Q: What does DFT (PBEsol) give for TiHfSrBaO6 [Pmmm]?
A: The bulk modulus is 177 GPa.

Task: estimate the DFT (PBEsol) result for Bi4O4IBr3 [Pm] (remark: doubtful).
Answer: hole mass (harmonic mean over directions) 1.093 m_e

Task: estimate the HSE06@PBE result for the bismuth bromide BiBr3 [C2/m].
Answer: calculated smallest direct gap 3.452 eV

Q: What does DFT (PBEsol) give for a neutral N vacancy in Cu3N [Pm-3m] (32-atom cell, N-rich)?
A: The formation energy is 1.2 eV.

Q: What does DFT (PBE) give for a Si_B center in CaB2PtO6 [R-3] (25% Si)?
A: The lattice constant a is 4.947 Å, the lattice constant c is 16.10 Å, the mean distance from the doped site to its 3 nearest neighbours is 1.626 Å and the change in volume per atom is 3.617 %.

Q: What does DFT-LDA give for a N_O center in wurtzite ZnO (5.56% N) (remark: doubtful)?
A: The net spin moment of the cell is 0.963 μB.

Task: estimate the DFT (PBE) result for the (0001) surface of hexagonal diamond Si [P63/mmc] (15.9 Å film, hydrogen-capped).
Answer: surface energy relative to the bulk and H2 molecules 0.105 J/m²

Q: What does DFT (PBEsol) give for a MoW2SiGe5(0 0 1) slab [C2] (20.2 Å film)?
A: The surface energy is 1.4 J/m2.